DFT results

According to BEEF-vdW, InGaB2As4 [P1] (remark: doubtful: it includes the strain energy of another functional's geometry) has an enthalpy of formation of 0.08 eV per atom.
At the r2SCAN+SOC level, Cs3ClBr2 [P-3m1] (remark: doubtful: it includes the strain energy of another functional's geometry) shows an enthalpy of formation of -2.16 eV per atom.
According to PET-OMat-S+D3(BJ) (machine-learned potential), Ag2ZnBr4 [P-42m] has an enthalpy of formation of -0.73 eV per atom.
According to r2SCAN+D3(BJ), HfTaNbTe6 [Cm] has an enthalpy of formation of -0.61 eV per atom.
According to PBEsol, CoPt2Al4 [P2/m] has an enthalpy of formation of -0.82 eV per atom.
According to vdW-DF3-opt2, NbVMoSi [Ama2] (remark: doubtful: it includes the strain energy of another functional's geometry) has an enthalpy of formation of -0.41 eV per atom.
At the BEEF-vdW level, VW8 [I4/mmm] (remark: doubtful: it includes the strain energy of another functional's geometry) shows an enthalpy of formation of -0.03 eV per atom.
At the r2SCAN+D3(BJ) level, Zr3TiTe12 [Cm] shows an enthalpy of formation of -0.77 eV per atom.
At the PBEsol level, PdNi5Te8 [F-43m] shows an enthalpy of formation of -0.25 eV per atom.
At the r2SCAN+rVV10 level, Ba3Mg2 [P4/mmm] shows an enthalpy of formation of -0.04 eV per atom.
According to r2SCAN, Pt4Ni3Sn [I4/mmm] (remark: doubtful) has an enthalpy of formation of -0.22 eV per atom.
According to MACE-MPA-0 (machine-learned potential), Ta2Co3Si [P6_3/mmc] has an enthalpy of formation of -0.50 eV per atom.
At the SevenNet-0 (machine-learned potential) level, SrCa3Al4O10 [P1] shows an enthalpy of formation of -3.04 eV per atom.
At the optPBE-vdW level, SiTeI [C2/m] shows an enthalpy of formation of -0.30 eV per atom.
At the PET-OMat-S (machine-learned potential) level, CdIn2SnAsP3 [Cm] shows an enthalpy of formation of -0.17 eV per atom.
According to LAK, Ti5SbP2 [I4/mcm] (remark: doubtful: it includes the strain energy of another functional's geometry) has an enthalpy of formation of -0.95 eV per atom.